First-principles data

Calculations on the recoil ejection of F from the surface of Si(100)(2×1) with H–Si–Si–H dimers after taking up 1.7 × 10¹⁴ HF/cm² (kick along the outward normal to the F atom, which has 1 F-Si bond to the surface and lies 0.13 Å below the highest atom, 1.18 nm² cell at 0 K) with r²SCAN+rVV10 on r²SCAN geometries (remark: the same calculation in r2SCAN missed its lab check on differences between elements' cohesive energies) yield an energy to remove a neutral F atom to infinity without relaxation of 6.33 eV.